## Ba1 H6 Mg1 Sr1 (P3m1, No. 156)
DFT (r2SCAN) results
density: 3.590 g/cm³
mean distance to the nearest neighbour: 2.107 Å
lattice constant a: 5.585 Å
lattice constant c: 4.371 Å
mean distance from Ba to its 12 nearest neighbours: 2.742 Å
mean distance from Sr to its 12 nearest neighbours: 2.733 Å

## K5 Pd4 Rb3 S4 Se4 (P1, No. 1)
DFT (r2SCAN) results
density: 4.122 g/cm³
mean distance to the nearest neighbour: 2.778 Å
lattice constant a: 8.248 Å
lattice constant b: 8.252 Å
lattice constant c: 8.277 Å
mean distance from Rb to its 11 nearest neighbours: 3.512 Å

## Cd1 Hg2 Se3 Te1 Zn1 (Cm, No. 8)
DFT (PBEsol) results
density: 6.894 g/cm³
mean distance to the nearest neighbour: 2.553 Å
lattice constant a: 8.665 Å
lattice constant b: 8.597 Å
lattice constant c: 6.102 Å
β of the conventional cell: 90.44 °

## Nb6 Se1 Te1 (Pm-3, No. 200)
DFT (r2SCAN) results
density: 8.990 g/cm³
mean distance to the nearest neighbour: 2.668 Å
lattice constant a: 5.206 Å
mean distance from Te to its 12 nearest neighbours: 2.914 Å
mean distance from Se to its 12 nearest neighbours: 2.907 Å